Computed values

[HSE06] CN5Nb4Ta2 (space group P-6m2), neutral N self-interstitial, cell size N_atoms = 48: density of states within about 0.4 eV of the Fermi level = 0.122 states/eV per atom
[rev-vdW-DF2] AlAsIn3N3 (space group Pm): density of states within about 0.4 eV of the Fermi level = 0.108 states/eV per atom
[HSE06] beta-W-type InNb3, substitutional vanadium on the Nb site, 1 out of 24: density of states within about 0.4 eV of the Fermi level = 1.047 states/eV per atom
[TM] β1-Cu3Al (space group Fm-3m), Pd substituting for Al, 12.5% Pd (remark: doubtful: the cell isn't fully relaxed): density of states within about 0.4 eV of the Fermi level = 0.273 states/eV per atom
[HSE06] BaGa2GeMn (space group P2/m), substitutional In on the Ga site, 1 out of 12: density of states within about 0.4 eV of the Fermi level = 0.280 states/eV per atom
[PBEsol] Cu3Ti (space group P63/mmc), substitutional Mn on the Cu site, 1 out of 18: density of states within about 0.4 eV of the Fermi level = 0.811 states/eV per atom
[r²SCAN+rVV10] Mg2Ni9V (space group P4/mmm), substitutional Ti on the vanadium site, 1 out of 4 (remark: doubtful: the average over energy may be far from the value at the Fermi level itself, and can even change the other way): density of states within about 0.4 eV of the Fermi level = 0.664 states/eV per atom, spin polarisation near the Fermi level = -52.26 %
[LDA] MnSi2Zr6 (space group P-62m), substitutional Bi on the Si site, 25% Bi-doped: density of states within about 0.4 eV of the Fermi level = 1.074 states/eV per atom